Simulation summary

Ni-Au-Ga compound Ni$_3$Au$_2$Ga$_2$ in R$\bar{3}$m, no. 166 by r²SCAN → R(450 nm) 40 %, R(550 nm) 54 %, R(633 nm) 60 %, R(650 nm) 61 %
strontium nickel copper silicide (Sr$_2$Ni$_3$CuSi$_2$) in P3m1, no. 156 by r²SCAN → R(450 nm) 46 %, R(550 nm) 48 %, R(633 nm) 53 %, R(650 nm) 55 %
Zr3Cu4Si2 in P-62m by r²SCAN → R(450 nm) 52 %, R(550 nm) 51 %, R(633 nm) 53 %, R(650 nm) 53 %
LuCoC2 in Amm2 by r²SCAN → R(450 nm) 38 %, R(550 nm) 35 %, R(633 nm) 39 %, R(650 nm) 38 %
francium platinum phosphide (FrPtP) in P2$_1$/c, no. 14 by r2SCAN+rVV10 → R(450 nm) 34 %, R(550 nm) 37 %, R(633 nm) 37 %, R(650 nm) 37 %
La2GaSn2 in C2/m by r²SCAN → R(450 nm) 49 %, R(550 nm) 49 %, R(633 nm) 50 %, R(650 nm) 50 %
Pd-Pt-In compound Pd$_6$Pt$_5$In in Cmmm, no. 65 by r²SCAN → R(450 nm) 64 %, R(550 nm) 70 %, R(633 nm) 73 %, R(650 nm) 74 %
AcNiSbH in P3m1, no. 156 by r²SCAN → R(450 nm) 35 %, R(550 nm) 30 %, R(633 nm) 29 %, R(650 nm) 29 %
potassium yttrium thorium sulfide (K$_4$Y$_3$ThS$_8$) in R$\bar{3}$m, no. 166 by r2SCAN+rVV10 → R(450 nm) 16 %, R(550 nm) 13 %, R(633 nm) 10 %, R(650 nm) 9 %
titanium iron silicide (TiFe$_6$Si$_5$) in Immm, no. 71 by r²SCAN → R(450 nm) 51 %, R(550 nm) 49 %, R(633 nm) 47 %, R(650 nm) 47 %
Ca-La-Mg-Sn compound CaLaMgSn in F$\bar{4}$3m, no. 216 by r²SCAN → R(450 nm) 64 %, R(550 nm) 56 %, R(633 nm) 48 %, R(650 nm) 48 %
V$_4$AuGeC$_2$ in P$\bar{6}$m2, no. 187 by r²SCAN → R(450 nm) 53 %, R(550 nm) 53 %, R(633 nm) 60 %, R(650 nm) 60 %
titanium rhodium silicide (Ti$_3$Rh$_2$Si$_3$) in Cmcm, no. 63 by r²SCAN → R(450 nm) 49 %, R(550 nm) 54 %, R(633 nm) 53 %, R(650 nm) 53 %
YCoRuB2 in I-4m2 by r²SCAN → R(450 nm) 39 %, R(550 nm) 42 %, R(633 nm) 45 %, R(650 nm) 46 %
Y$_4$AuAsTe$_2$ in P2/m, no. 10 by r2SCAN+rVV10 → R(450 nm) 33 %, R(550 nm) 26 %, R(633 nm) 24 %, R(650 nm) 23 %
barium lanthanum aluminum germanide (BaLaAl$_2$Ge$_2$) in P$\bar{3}$m1, no. 164 by r²SCAN → R(450 nm) 42 %, R(550 nm) 44 %, R(633 nm) 44 %, R(650 nm) 44 %
YAgSn2 in P4/mmm by r²SCAN → R(450 nm) 60 %, R(550 nm) 63 %, R(633 nm) 66 %, R(650 nm) 67 %
Y-Ru compound YRu in P6$_3$/mmc, no. 194 by r²SCAN → R(450 nm) 57 %, R(550 nm) 52 %, R(633 nm) 53 %, R(650 nm) 52 %
Ca2Ir4AlGe3 in P-4m2 by r²SCAN → R(450 nm) 52 %, R(550 nm) 50 %, R(633 nm) 56 %, R(650 nm) 56 %
Pd-Au-Zn compound Pd$_3$Au$_2$Zn in Cmmm, no. 65 by r²SCAN → R(450 nm) 54 %, R(550 nm) 59 %, R(633 nm) 63 %, R(650 nm) 63 %
rhodium iridium telluride (Rh$_2$IrTe$_6$) in C2/m, no. 12 by r²SCAN → R(450 nm) 54 %, R(550 nm) 52 %, R(633 nm) 52 %, R(650 nm) 51 %
HfMoCr4 in F-43m by r²SCAN → R(450 nm) 63 %, R(550 nm) 66 %, R(633 nm) 65 %, R(650 nm) 65 %
Ni-Au-Sn compound NiAuSn$_2$ in P$\bar{3}$m1, no. 164 by r²SCAN → R(450 nm) 59 %, R(550 nm) 59 %, R(633 nm) 60 %, R(650 nm) 61 %
La-Mg-Zn compound La$_8$Mg$_2$Zn in C2/m, no. 12 by r²SCAN → R(450 nm) 65 %, R(550 nm) 70 %, R(633 nm) 69 %, R(650 nm) 69 %